Task: estimate the r2SCAN+rVV10 shifted to the HSE06 gap result for PbBrCl (Pnma).
Answer: refractive index at long wavelengths 2.31, electronic permittivity 5.36, refractive index at 589 nm 2.42, birefringence at long wavelengths 0.037, birefringence at 589 nm 0.043 and Abbe number 17

Q: What does r2SCAN give for YPd6Sn4 (P-6m2)?
A: The mean Bader basin volume (Y) is 17.2 Å³, the mean Bader basin volume (Pd) is 19.4 Å³ and the mean Bader basin volume (Sn) is 19.0 Å³.

Task: estimate the r2SCAN result for SnGaCu6 (P-6m2).
Answer: nearest neighbours (Cu–Cu) 2.52 Å, nearest neighbours (Cu–Ga) 2.63 Å and nearest neighbours (Cu–Sn) 2.67 Å

Task: estimate the r2SCAN result for Y2AsO (R-3m).
Answer: formation energy -2.24 eV/atom

Q: What does r2SCAN give for Ni9ScSr2 (R-3m)?
A: The magnetisation is 0.18 T and the spin polarisation at Fermi level is -46 %.

Q: What does HSE06 give for Cs3AgSi4 (Pmmn)?
A: The calculated least direct gap is 1.82 eV and the calculated band gap with spin-orbit coupling is 1.66 eV.

Q: What does r2SCAN+U give for MoLa3O6 (R-3)?
A: The largest spin moment within a sphere is 1.86 μB.

Q: What does r2SCAN give for Ga4Sc2La3 (C2/m)?
A: The colour CIELAB (L*) is 78, the colour CIELAB (a*) is -1, the colour CIELAB (b*) is 3 and the colour CIELAB (C*) is 3.

Q: What does r2SCAN give for AuCuY2Ge2 (P3m1)?
A: The interband ε2 (3 eV) is 11 and the interband ε2 (5 eV) is 9.6.

Task: estimate the r2SCAN+rVV10 result for UBi2Rb3Se6 (C2/m).
Answer: mean electron effective mass 0.69 m_e

Task: estimate the r2SCAN result for In2LaSr (P4/mmm).
Answer: states at the Fermi level 0.60 per eV per atom

Q: What does r2SCAN give for AmSiF7 (P21)?
A: The electron density of states mass is 20 m_e, the effective density of conduction states at 300 K is 2.2e+21 per cm³, the distance to the next conduction band of its spin is 0.00 eV, the distance to the conduction bottom of the other spin is 2.61 eV, the hole density of states mass is 26 m_e and the effective density of valence states at 300 K is 3.2e+21 per cm³.

Q: What does r2SCAN give for Pd2Pt8Ge (C2/m)?
A: The resistivity times mean free path along worst axis is 15.0 ×10⁻¹⁶ Ω m².

Task: estimate the r2SCAN result for ZrCs2Br4Cl2 (C2/m).
Answer: r2SCAN gap without the coupling 3.22 eV

Q: What does r2SCAN give for TcBi2CaO6 (P21/c)?
A: The electrons per atom (filled shells, Bi 6s) is 1.8, the band centre from the valence band top (filled shells, Bi 6s) is -9.28 eV, the electrons per atom (filled shells, Bi 6p) is 1.4, the band centre from the valence band top (filled shells, Bi 6p) is -4.68 eV, the electrons per atom (filled shells, Tc 4d) is 4.8 and the band centre from the valence band top (filled shells, Tc 4d) is -3.32 eV.

Task: estimate the r2SCAN result for YbCd4O10B3 (Cm).
Answer: mean Bader charge (Yb) 2.20 e, mean Bader charge (Cd) 1.37 e, mean Bader charge (B) 2.40 e and mean Bader charge (O) -1.49 e